DFT results

Within r2SCAN meta-GGA, Mg₃AgAu in C2/m, no. 12 is found to have a plasma frequency of 7.10 eV, a rms Fermi velocity of 11.5 ×10⁵ m/s, a resistivity times mean free path of 11.6 ×10⁻¹⁶ Ω m², a lowest plasma frequency of 6.91 eV, a highest plasma frequency of 7.34 eV and a resistivity times mean free path along best axis of 10.9 ×10⁻¹⁶ Ω m².
ZrCu₅Al₇ in Imm2, no. 44 was studied in r2SCAN meta-GGA, where its plasma frequency equals 4.14 eV, its rms Fermi velocity equals 6.40 ×10⁵ m/s, its resistivity times mean free path equals 19.7 ×10⁻¹⁶ Ω m², its lowest plasma frequency equals 3.54 eV, its highest plasma frequency equals 4.96 eV and its resistivity times mean free path along best axis equals 13.8 ×10⁻¹⁶ Ω m².